(010)-oriented VBaN2 surface (Cmce, orthorhombic) | r2SCAN+rVV10 | specific surface energy 0.69 J/m2
Al2Ag2Te3Se (C2, monoclinic) | HSE06+D3 | calculated E_g^dir 2.20 eV | calculated SOC-corrected band gap 2.04 eV | crystallographic density D_x 5.47 g/cm3 | energy relative to competing phases 21 meV atom⁻¹
(100)-oriented AgTe3 surface (Im-3m, cubic) | r2SCAN+rVV10 | E_vac − E_F 4.60 eV
IrCo (P-6m2, hexagonal) | DFT-r2SCAN | highest magnetic moment on any atom 2.16 μB | magnetisation μ_0M 1.17 T | absolute spin polarisation at the Fermi level 43 % | min(E_non-FM) − E_FM 47 meV per magnetic atom
Sn4RhBa (Cmcm, orthorhombic) | DFT-r2SCAN | crystallographic density D_x 7.60 g/cm3 | energy relative to competing phases 44 meV atom⁻¹ | cohesion energy 3.93 eV/atom | DOS at the Fermi level 0.41 per eV per atom
WN18 (P-3, trigonal) | evGW0 from r2SCAN | minimum direct band gap (evGW0) 3.85 eV
NbCrO4 (I4_1md, tetragonal), point defect V_O^0, O-rich conditions | DFT-r2SCAN | energy of formation 5.45 eV
CdAg2SiSe2S2 (C2, monoclinic) | DFT-r2SCAN | crystallographic density D_x 5.04 g/cm3 | energy relative to competing phases 33 meV atom⁻¹ | cohesion energy 3.30 eV/atom